DFT results

CrNi3Al2 (Cmmm, No. 65) | DFT (PBEsol) | energy of formation -0.4 eV per atom
Ag5Al4 (Immm) | hybrid DFT (HSE06) (remark: doubtful: it includes the strain energy of another functional's geometry) | energy of formation 0.0 eV per atom
BaCuZn2 (Cmcm, No. 63) | TM (remark: doubtful: it includes the strain energy of another functional's geometry) | energy of formation -0.1 eV per atom
RbMgSb (P4/nmm, No. 129) | hybrid DFT (HSE06) | energy of formation -0.7 eV per atom